Simulation summary

With rev-vdW-DF2, we obtain for Au2As2SeS (space group Pc) an atomic volume of 22.6 Å3/atom.

Calculations on rubidium niobium oxide (Rb3NbO4) (space group I-42m) (biaxially strained by +3% in the (100) plane) with vdW-DF-C09 yield a me* of 0.57 m_0.

With r²SCAN, we obtain for Ta2WN3 (space group P3) (-4.5% biaxial strain in the (0001) plane, other dimensions held) a density of electronic states g(E) within roughly 0.4 eV on either side of the Fermi level of 0.358 states/eV per atom, a total energy per atom referenced to zero strain of 123.2 meV atom⁻¹ and a half-trace of the in-plane stress tensor (compression negative) of -42.41 GPa.

Calculations on Ta2MoOs (space group Fm-3m) (+4.5% biaxial strain in the (111) plane) with DFT-LDA yield a computed electronic band gap of 0.00 eV.